First-principles data

clean Ge(001)-2x1, reaction SiH4(g) → SiH3* + H* (dissociative adsorption; SiH3 goes to the Sn atom and H to the Ge atom) at the two atoms of one dimer (bare Ge and bare Sn), in-plane supercell area 2.56 nm² / rev-vdW-DF2//r²SCAN+rVV10 (remark: not checked against measurements) / pre-reaction adsorption energy, negative when bound -0.26 eV / reaction energy at the most stable site found, from separated reactants to product -0.84 eV
Zr4Al3 (P6/mmm), Al on Zr's site, the 2d Zr site / PBEsol + dilute-defect thermodynamics (remark: not checked against measurements) / E$_f$,eff (low T, stoichiometric composition) 1.39 eV